Computed values

According to harmonic transition-state theory on r2SCAN+rVV10//rev-vdW-DF2, the reaction Mo(N(CH3)2)4* → Mo(N(CH3)2)3* + N(CH3)2* on Si-terminated tetragonal MoSi2(112) precovered with 6.1 Cl per nm² (1.65 nm² cell) (remark: the same calculation in rev-vdW-DF2 missed its lab check on clean surfaces' barriers; the surface itself rearranges; includes a transfer of charge that depends on the cell, and is probably overstated; the layer rearranges into a higher form than its reference, and a lower one may exist; the search may have missed a lower arrangement of the layer; may include a further rebuilding of the surface; may be too fast, as any rise to the separated fragments isn't counted) has a log10 k_fwd (s⁻¹) at 200 °C of -13.2, a log10 k_fwd (s⁻¹) at 300 °C of -9.7 and a log10 k_fwd (s⁻¹) at 400 °C of -7.2.

At the r²SCAN level, H_i defect in amorphous Ga-Zn oxide, cation ratio Ga:Zn = 1:2 (charge -1, with H bonded to Zn at 1.71 Å, Zn at 1.72 Å, and 2.76 Å from the nearest O) (remark: a learned potential made the glass; this method's wavenumbers just missed their lab check) shows an ω_max of H (harmonic) of 1508 1/cm and a Bader charge of the hydrogen atom of -0.46 e.